## amorphous InGaZnO4 of low density (4.75 g/cm³), O atom (bonded to 1 In, 1 Ga and 1 Zn; 2.91 Å from the defect) at interstitial H (charge -1; as a hydroxyl; nearest metals Zn at 2.4 Å, In at 2.5 Å, Zn at 2.5 Å, Zn at 2.9 Å and Ga at 3.1 Å)
r2SCAN results
remark: such values missed their lab check; a learned potential made the glass; metals trap two of the electrons, and in HSE06 such forms are almost never as stable as charge +1
¹⁷O quadrupole coupling constant (C_Q): -4.44 MHz
quadrupolar asymmetry parameter ηQ: 0.66